Bi₂O₁₂S₃ (C2/c, monoclinic), titanium-for-bismuth substitution (Ti_{Bi}), 1 out of 4
functional: r2SCAN
remark: doubtful: differences from other cells or methods may come from unequal k-meshes, smearings or other settings
maximum local spin moment: 0.801 μ_B